Simulation summary

Task: estimate the r2SCAN result for the (100) surface of Rh2Sb (Pnma) (11.4 Å film).
Answer: average nearest-neighbor distance 2.599 angstrom, geometric slab thickness excluding atomic radii 10.54 angstrom and shortest interatomic distance d_min 2.542 angstrom

Q: What does r2SCAN give for the (111) surface plane of AuCu3-type Pd₃Y (slab thickness = 9.4 Å)?
A: The average nearest-neighbor distance is 2.848 angstrom, the geometric slab thickness excluding atomic radii is 7.109 angstrom and the shortest interatomic distance d_min is 2.841 angstrom.

Task: estimate the r2SCAN result for the (100) surface plane of Mo₂WTa₃ (Cmmm, no. 65) (slab thickness = 9.2 Å).
Answer: average nearest-neighbor distance 2.722 angstrom, geometric slab thickness excluding atomic radii 6.987 angstrom and shortest interatomic distance d_min 2.668 angstrom

Q: What does HSE06 give for the (110) surface plane of CdCa₂Sb₂ (Pnma, no. 62) (slab thickness = 7.7 Å)?
A: The average nearest-neighbor distance is 2.932 angstrom, the geometric slab thickness excluding atomic radii is 7.656 angstrom and the shortest interatomic distance d_min is 2.726 angstrom.

Task: estimate the HSE06 result for the (010) surface plane of Au₂RbPSe₄ (I222, no. 23) (slab thickness = 12.0 Å).
Answer: average nearest-neighbor distance 2.458 angstrom, geometric slab thickness excluding atomic radii 11.35 angstrom and shortest interatomic distance d_min 2.225 angstrom

Q: What does PBEsol give for the (11-20) surface plane of NiPt₃Co₃ (R3m, no. 160) (slab thickness = 5.3 Å)?
A: The average nearest-neighbor distance is 2.413 angstrom, the geometric slab thickness excluding atomic radii is 4.056 angstrom and the shortest interatomic distance d_min is 2.266 angstrom.

Task: estimate the HSE06 result for the (100) surface plane of GaIn₃P₄ (I-42m, no. 121) (slab thickness = 14.4 Å).
Answer: average nearest-neighbor distance 2.449 angstrom, geometric slab thickness excluding atomic radii 14.38 angstrom and shortest interatomic distance d_min 2.263 angstrom

Task: estimate the r2SCAN result for the (11-20) surface plane of AlNi₄Hf₂Mg (P-3m1, no. 164) (slab thickness = 10.3 Å).
Answer: average nearest-neighbor distance 2.491 angstrom, geometric slab thickness excluding atomic radii 8.908 angstrom and shortest interatomic distance d_min 2.426 angstrom

Q: What does HSE06 give for the (100) surface plane of AlCd₂AgS₄ (I-42m, no. 121) (slab thickness = 11.5 Å)?
A: The average nearest-neighbor distance is 2.332 angstrom, the geometric slab thickness excluding atomic radii is 11.79 angstrom and the shortest interatomic distance d_min is 2.192 angstrom.

Task: estimate the HSE06 result for the (11-20) surface plane of Al₂B₂P₃As (P3m1, no. 156) (slab thickness = 7.0 Å).
Answer: average nearest-neighbor distance 2.086 angstrom, geometric slab thickness excluding atomic radii 6.753 angstrom and shortest interatomic distance d_min 1.859 angstrom

Q: What does PBEsol give for the (10-11) surface plane of AlGaFe₃ (R-3m, no. 166) (slab thickness = 12.5 Å)?
A: The average nearest-neighbor distance is 2.410 angstrom, the geometric slab thickness excluding atomic radii is 11.45 angstrom and the shortest interatomic distance d_min is 2.308 angstrom.

Q: What does HSE06 give for the (100) surface plane of AlIn₂PAs₂ (I-4m2, no. 119) (slab thickness = 6.2 Å)?
A: The average nearest-neighbor distance is 2.510 angstrom, the geometric slab thickness excluding atomic radii is 4.708 angstrom and the shortest interatomic distance d_min is 2.447 angstrom.